## vitreous La₂Si₂O₇, reaction Si-O + H2O → Si-OH + H-O of one molecule with one Si-O bond, for one 1.59 Å Si–O bond chosen for a low-energy transition state, attacked Si bonded to 4 O, leaving O bonded to 1 Si and 2 La at 105° and 141° to that bond
r2SCAN+rVV10 results
remark: barely checked against measurements; a learned potential made the glass; other bonds change too; probably about 0.2 eV too low, to judge by coupled cluster on molecules; the search is unsure in glasses with a metal; the attacked bond doesn't fully break; a higher saddle may lie on the way
reaction barrier measured from the free molecule and the empty glass: 0.03 eV

## SiOCH, modeled as methylated amorphous SiO₂ with 2.8 Si-CH₃ and 1.4 OH per nm², reaction O-H* + Al(iBu)3 → O-Al(iBu)2* + isobutane (Al(iBu)3 = triisobutylaluminium), simulation cell cross-section 1.45 nm²
HSE06-D3(BJ)//r2SCAN+rVV10 results
remark: r2SCAN+rVV10 missed its lab check on barriers; one patch of a glass that a learned potential made; the slab may have a lower form
apparent barrier (transition state vs. separated reactants): -1.11 eV

## clean amorphous Al₂O₃, reaction MoO2Cl2 → MoO2Cl* + Cl* at a full inhibitor layer of (dimethylamino)trimethylsilane (bound by SiMe3(NMe2) → SiC4H12N* + CH3*; 0.9 per nm²), simulation cell cross-section 1.11 nm²
r2SCAN+rVV10 results
remark: not checked against measurements; one patch of a glass that a learned potential made
apparent barrier (transition state vs. separated reactants): -0.49 eV
transition-state energy relative to the adsorbed state: 1.28 eV
final-state energy with products adsorbed, relative to reactants at infinite separation: -1.30 eV

## bare Ru(0001), reaction HfCp(NMe2)3 → C11H22HfN3* + H* (by C-H scission; HfCp(NMe2)3 = (cyclopentadienyl)tris(dimethylamido)hafnium) at a full inhibitor layer of 2,2,6,6-tetramethyl-3,5-heptanedione (enol) (bound by Hthd → C11H19O2* + ½ H2; 1.9 per nm²), 1.57 nm² cell
r2SCAN+rVV10 results
remark: not checked against measurements
apparent barrier (transition state vs. separated reactants): 1.43 eV
transition-state energy relative to the adsorbed state: 2.14 eV
transition-state energy difference between the inhibited and uninhibited surfaces (inhibited − uninhibited, each at its best site): 4.49 eV

## amorphous HfO2 with 6.7 OH per nm², reaction O-[C5H13O2Si]* + Hf(OtBu)4 → O-Hf(OtBu)3* + [C5H13O2Si]OtBu* (Hf(OtBu)4 = tetrakis(tert-butoxo)hafnium) at a full inhibitor layer of trimethoxy(propyl)silane (bound by Si(nPr)(OMe)3 + H* → SiC5H13O2* + CH4O; 2.5 per nm²), 1.19 nm² cell
rev-vdW-DF2//r2SCAN+rVV10 results
remark: not checked against measurements; a higher saddle may lie on the way; an unconfirmed saddle; one patch of a glass that a learned potential made
apparent barrier (transition state vs. separated reactants): 2.58 eV

## clean Mo(110), reaction [C5H7O2]* + Ru(EtCp)2 → EtCp* + [C5H7O2]Ru(EtCp)* (Ru(EtCp)2 = bis(ethylcyclopentadienyl)ruthenium) at a full inhibitor layer of acetylacetone (enol) (bound by Hacac → C5H7O2* + ½ H2; 3.3 per nm²), less one molecule per cell,, simulation cell cross-section 1.54 nm²
rev-vdW-DF2//r2SCAN+rVV10 results
remark: not checked against measurements; from a constrained structure, not a true saddle; the reference layer relaxed to a lower form
apparent barrier (transition state vs. separated reactants): 4.35 eV
transition-state energy relative to the adsorbed state: 5.08 eV

## wz-CoO(0001) with 5.7 bridging OH nm⁻², as a model of the native oxide on cobalt, reaction Mo(NMe2)4 → Mo(NMe2)3* + NMe2* (with further changes of bonds; Mo(NMe2)4 = tetrakis(dimethylamido)molybdenum), simulation cell cross-section 1.40 nm²
optB88-vdW//r2SCAN+rVV10 results
remark: r2SCAN+rVV10 missed its lab check on barriers; this method nearly closes the oxide's gap
apparent barrier (transition state vs. separated reactants): -1.81 eV

## clean Cu(111), reaction [C2H3O2]* + MoCl5 → Cl* + [C2H3O2]MoCl4* at a full inhibitor layer of acetic acid (bound by AcOH → C2H3O2* + ½ H2; 6.7 per nm²), simulation cell cross-section 1.48 nm²
optB88-vdW//r2SCAN+rVV10 results
remark: not checked against measurements; a higher saddle may lie on the way; an unconfirmed saddle
apparent barrier (transition state vs. separated reactants): 0.03 eV

## a-Si₃N₄ slab terminated by NH₂ (4.3 nm⁻²) and NH (4.3 nm⁻²), reaction [C8H17O3P]H* + MoCl5 → [C8H17O3P]MoCl4* + HCl at a full inhibitor layer of octylphosphonic acid (bound by OctPO3H2 + NH2* → PC8H18O3* + NH3; 4.3 per nm²), simulation cell cross-section 1.16 nm²
r2SCAN+rVV10 results
remark: not checked against measurements; from a constrained structure, not a true saddle; its edge-sharing tetrahedra may be unusually reactive; one patch of a glass that a learned potential made; the products lie above the transition state; the slab has a lower form
apparent barrier (transition state vs. separated reactants): 1.71 eV

## clean Pt(111), reaction RuCp2 → C10H9Ru* + H* (by C-H scission; RuCp2 = bis(cyclopentadienyl)ruthenium), simulation cell cross-section 1.07 nm²
r2SCAN+rVV10 results
remark: this method missed its lab check on barriers; a higher saddle may lie on the way; its electronic state is in doubt
apparent barrier (transition state vs. separated reactants): -1.48 eV

## a-SiCN:H with 39 at.% H (modeled as Si₃₆N₂₂C₂₈H₅₄), reaction Si-CH3 + H2 → Si-H + CH4 of one molecule with one Si-CH3 bond, lowest value found among bonds of this type
PBE0-D3(BJ) on r2SCAN+rVV10 geometries results
remark: barely checked against measurements; the glass is a bond-switching model; probably about 0.2 eV too low, to judge by coupled cluster on molecules
reaction barrier measured from the free molecule and the empty glass: 2.56 eV

## clean W(110), reaction MoCl5 → MoCl4* + Cl* at a full inhibitor layer of (dimethylamino)dimethyl(octyl)silane (bound by SiMe2(nOct)(NMe2) → SiC11H26N* + CH3*; 1.3 per nm²), less one molecule per cell,, simulation cell cross-section 1.48 nm²
optB88-vdW//r2SCAN+rVV10 results
remark: not checked against measurements; from a constrained structure, not a true saddle; other bonds change too; the inhibitors move aside, over an unknown barrier
apparent barrier (transition state vs. separated reactants): -5.81 eV
transition-state energy relative to the adsorbed state: 0.58 eV
transition-state energy difference between the inhibited and uninhibited surfaces (inhibited − uninhibited, each at its best site): 0.19 eV

## otherwise H-covered 4H-SiC(0001), reaction SiH2(g) + CH3* → CH2(SiH3)* (insertion in a surface bond) at a surface Si atom, a neighbouring Si bears H, 0.98 nm² cell
r2SCAN+rVV10 results
remark: not checked against measurements; a structure isn't fully relaxed
apparent activation energy (TS relative to the separated reactants): 0.37 eV

## OH-terminated amorphous TiO₂ (4.1 OH nm⁻²), reaction O-H* + Mo(NMe2)4 → O-Mo(NMe2)3* + HNMe2 (Mo(NMe2)4 = tetrakis(dimethylamido)molybdenum), simulation cell cross-section 1.46 nm²
optB88-vdW//r2SCAN+rVV10 results
remark: r2SCAN+rVV10 missed its lab check on barriers; a lower path may exist; one patch of a glass that a learned potential made
apparent barrier (transition state vs. separated reactants): -1.90 eV

## vitreous Si₂N₂O, reaction Si-N + H2 → Si-H + H-N of one molecule with one Si-N bond, single representative site, d(Si–N) = 1.69 Å, attacked Si coordination: 1 O + 3 N, leaving N coordination: 3 Si, ∠Si–N–Si = 90° and 156° to the breaking bond
rev-vdW-DF2 on r2SCAN+rVV10 geometries results
remark: barely checked against measurements; a learned potential made the glass; probably about 0.2 eV too low, to judge by coupled cluster on molecules; the attacked bond doesn't fully break
reaction barrier measured from the free molecule and the empty glass: 2.72 eV
energy barrier relative to the most stable pre-reaction complex at the bond: 2.38 eV

## clean Co(0001), reaction Ru(tmm)(CO)3 → C7H5O3Ru* + H* (by C-H scission; Ru(tmm)(CO)3 = tricarbonyl(trimethylenemethane)ruthenium) at a full inhibitor layer of acetylacetone (enol) (bound by Hacac → C5H7O2* + ½ H2; 2.7 per nm²), simulation cell cross-section 1.47 nm²
optB88-vdW//r2SCAN+rVV10 results
remark: not checked against measurements; an unconfirmed saddle; the inhibitors move aside, over an unknown barrier; the top may be a constrained point on the way into the layer
apparent barrier (transition state vs. separated reactants): 1.20 eV
transition-state energy relative to the adsorbed state: 1.83 eV
transition-state energy difference between the inhibited and uninhibited surfaces (inhibited − uninhibited, each at its best site): 3.17 eV

## vitreous LaAlO₃, reaction La-O + NH3 → La-NH2 + H-O of one molecule with one La-O bond, at a representative 2.45 Å La–O bond, with the attacked La coordinated by 6 O, and the leaving O by 1 Al and 3 La at 99°, 112° and 121° to that bond
PBE0-D3(BJ) on r2SCAN+rVV10 geometries results
remark: barely checked against measurements; a learned potential made the glass; other bonds change too; probably about 0.2 eV too low, to judge by coupled cluster on molecules; the search is unsure in glasses with a metal; the attacked bond doesn't fully break; a higher saddle may lie on the way
reaction barrier measured from the free molecule and the empty glass: 1.83 eV
energy barrier relative to the most stable pre-reaction complex at the bond: 0.15 eV

## a-C:H (36 at.% H, C₉₆H₅₄), reaction C=C + H2O → C(OH)-CH of one molecule with one C=C bond, at one 1.33 Å bond picked as typical, with the attacked C bonded to 3 C, and the double bond's other C to 3 C at angles of 108° and 125° to the bond
rev-vdW-DF2 on r2SCAN+rVV10 geometries results
remark: barely checked against measurements; the glass is a bond-switching model; probably about 0.2 eV too low, to judge by coupled cluster on molecules; the highest of 2 saddles
reaction barrier measured from the free molecule and the empty glass: 2.50 eV
energy barrier relative to the most stable pre-reaction complex at the bond: 2.56 eV

## hydrogen-free a-SiOC containing 9 at.% carbon (Si₄₂C₁₀O₆₄ cell), reaction Si-C + HF → Si-F + H-C of one molecule with one Si-C bond, at one 1.98 Å bond picked for a low product, with the attacked Si bonded to 3 O and 1 C, and the leaving C to 4 Si at angles of 108°, 108° and 120° to the bond
PBE0-D3(BJ) on r2SCAN+rVV10 geometries results
remark: barely checked against measurements; the glass is a bond-switching model; probably about 0.2 eV too low, to judge by coupled cluster on molecules
reaction barrier measured from the free molecule and the empty glass: 1.57 eV
energy barrier relative to the most stable pre-reaction complex at the bond: 2.09 eV

## borophosphosilicate glass with three B and two P to 14 Si (modelled as Si28B6P4O75), reaction B-O + HF → B-F + H-O of one molecule with one B-O bond, at one 1.35 Å bond picked for a low product, with the attacked B bonded to 3 O, and the leaving O to 1 B and 1 Si at an angle of 134° to the bond
r2SCAN on r2SCAN+rVV10 geometries results
remark: barely checked against measurements; the glass is a bond-switching model; probably about 0.2 eV too low, to judge by coupled cluster on molecules; the attacked bond doesn't fully break
reaction barrier measured from the free molecule and the empty glass: 0.81 eV
energy barrier relative to the most stable pre-reaction complex at the bond: 1.15 eV

## clean Ir(111), reaction MoO2Cl2 → MoO2Cl* + Cl*, simulation cell cross-section 1.02 nm²
RPBE//r2SCAN+rVV10 results
remark: r2SCAN+rVV10 missed its lab check on barriers; a higher saddle may lie on the way
apparent barrier (transition state vs. separated reactants): -0.23 eV
largest step barrier relative to a minimum on the path: 0.01 eV

## hydrogenated amorphous silicon (a-Si:H) containing 10% hydrogen (H₁₂Si₁₀₈ supercell), reaction Si-H + H2 → Si-H + H2 of one molecule with one Si-H bond, at one 1.49 Å bond picked as typical, with the attacked Si bonded to 1 H and 3 Si, and the leaving H to 1 Si
rev-vdW-DF2 on r2SCAN+rVV10 geometries results
remark: barely checked against measurements; a learned potential made the glass; other bonds change too; some cells of the glass have a lower form; probably about 0.2 eV too low, to judge by coupled cluster on molecules
reaction barrier measured from the free molecule and the empty glass: 2.43 eV

## bare TiN(100), reaction [C6H5N]H* + Hf(NMe2)4 → [C6H5N]Hf(NMe2)3* + HNMe2 (Hf(NMe2)4 = tetrakis(dimethylamido)hafnium) at a full inhibitor layer of aniline (bound by aniline → C6H6N* + ½ H2; 4.5 per nm²), less one molecule per cell,, 1.78 nm² cell
rev-vdW-DF2//r2SCAN+rVV10 results
remark: not checked against measurements; from a constrained structure, not a true saddle
apparent barrier (transition state vs. separated reactants): 1.01 eV
transition-state energy relative to the adsorbed state: 1.60 eV

## amorphous silicon nitride with 20 at.% incorporated H (SiN:H, simulated as Si₄₄N₆₂H₂₆), reaction Si-N + H2 → Si-H + H-N of one molecule with one Si-N bond, local geometry of one site picked for a low-energy final state: 1.78 Å bond from the attacked Si (4 N ligands) to the leaving N (bound to 3 Si, angles to the bond 124° and 124°)
PBE0-D3(BJ) on r2SCAN+rVV10 geometries results
remark: barely checked against measurements; the glass is a bond-switching model; other bonds change too; probably about 0.2 eV too low, to judge by coupled cluster on molecules
reaction barrier measured from the free molecule and the empty glass: 1.14 eV
energy barrier relative to the most stable pre-reaction complex at the bond: 1.16 eV

## amorphous MoO3 with 4.1 OH per nm² (a model of molybdenum's native oxide), reaction O-H* + Ru(tmm)(CO)3 → O-Ru(CO)3(tmm·H)* (Ru(tmm)(CO)3 = tricarbonyl(trimethylenemethane)ruthenium) at a full inhibitor layer of (dimethylamino)trimethylsilane (bound by SiMe3(NMe2) + H* → SiC3H9* + C2H7N; 2.7 per nm²), less one molecule per cell,, 1.46 nm² cell
HSE06-D3(BJ)//r2SCAN+rVV10 results
remark: not checked against measurements; from a constrained structure, not a true saddle; one patch of a glass that a learned potential made
apparent barrier (transition state vs. separated reactants): 0.05 eV
transition-state energy difference between the inhibited and uninhibited surfaces (inhibited − uninhibited, each at its best site): 0.06 eV